Y2Sc8AlGaN12 (Cm, No. 8) by DFT-PBEsol (remark: doubtful: it relaxed to a cell whose proportions differ from the given one's by over 8%) => elastic Debye temperature θ_D 770.7 K
Zr2AlSi2 (C2/c, No. 15) by DFT-PBEsol => elastic Debye temperature θ_D 509.0 K
TiVRhGa (F-43m, No. 216) by DFT-PBEsol => elastic Debye temperature θ_D 465.5 K
FeCo4Si3 (Cmmm, No. 65) by PET-OMat-S (machine-learned potential) => elastic Debye temperature θ_D 551.1 K
Ca3PBr2Cl (P4/mmm, No. 123) by DFT (LDA) => elastic Debye temperature θ_D 337.9 K
Ti4NbMo3Fe4 (P2/m, No. 10) by MACE-MPA-0 (machine-learned potential) => elastic Debye temperature θ_D 361.7 K
ZnCdHgO3 (C2/m, No. 12) by DFT-PBEsol => elastic Debye temperature θ_D 200.0 K
Rb2PdSSe (Imm2, No. 44) by DFT-PBEsol => elastic Debye temperature θ_D 199.8 K
ScPt2Si (Cmcm, No. 63) by hybrid DFT (HSE06) => elastic Debye temperature θ_D 349.1 K
Rb2CaZn2S4 (C2/m, No. 12) by DFT-PBEsol => elastic Debye temperature θ_D 269.0 K
ZrRh8Sb2 (Immm, No. 71) by DFT-PBEsol => elastic Debye temperature θ_D 356.3 K
ZrFeP (Pnma) by DFT-PBEsol => elastic Debye temperature θ_D 589.1 K
TaMoB (Cmcm) by DFT-PBEsol => elastic Debye temperature θ_D 525.6 K
MgNi5Te6 (P-31m, No. 162) by DFT (r2SCAN) => elastic Debye temperature θ_D 225.0 K
Pd2Hf3Si4 (C2/m) by PET-OMat-S (machine-learned potential) => elastic Debye temperature θ_D 323.8 K
Bi3TeSe3 (P21/m, No. 11) by DFT-PBEsol => elastic Debye temperature θ_D 136.8 K